Calculated properties

Task: estimate the HSE06 result for Ba4N2HI [R-3m].
Answer: computed band gap 1.96 eV

Task: estimate the r2SCAN result for AuLaZn₂ [Amm2].
Answer: states at Fermi level with spin-orbit coupling 0.52 per eV per atom